Calculated properties

r2SCAN+rVV10 predicts that ZnIn2TeSe3 [P1] (at 600 K) has a frequency at which the normalised accumulated lattice thermal conductivity reaches 50% of 31 cm^-1 and a frequency at which the normalised accumulated lattice thermal conductivity reaches 90% of 60 cm^-1.